Calculated properties

alpha-quartz SiO2 in P3221, vacancy of O, charge +1, spin 1/2, about C1 symmetry, nucleus: O with 2 Si at 1.61 Å, 3.58 Å from the atom with the most spin by r2SCAN on HSE06 geometries (remark: this charge is never the stable one; in a test radical the isotropic part was over 25% off the all-electron value) -> a_iso(¹⁷O) -4.03 MHz, oxygen-17 anisotropic hyperfine constant b, defined by A∥ = a + 2b -0.76 MHz